{"formula": "BeGeN2", "sg": "P-4m2", "xc": "HSE", "formation energy [eV per atom]": -0.68}
{"formula": "TlAl2As3", "sg": "Cmc21", "xc": "r2SCAN+rVV10", "formation energy [eV per atom]": -0.37}
{"formula": "Hf3MoAl2", "sg": "P-3m1", "xc": "r²SCAN", "formation energy [eV per atom]": -0.37}
{"formula": "Sc3VO", "sg": "P4/mmm", "xc": "r²SCAN", "formation energy [eV per atom]": -1.22}
{"formula": "TlBaTiNbO6", "sg": "R3m", "xc": "r²SCAN", "formation energy [eV per atom]": -2.83}
{"formula": "Ta3V2Ir5Ge5", "sg": "I-4m2", "xc": "r²SCAN", "formation energy [eV per atom]": -0.64}
{"formula": "La6(B3O9)(BO3)3", "sg": "Pm", "xc": "r²SCAN", "formation energy [eV per atom]": -3.30}
{"formula": "Fe4RuSi5", "sg": "R-3m", "xc": "GGA-PBEsol", "formation energy [eV per atom]": -0.61}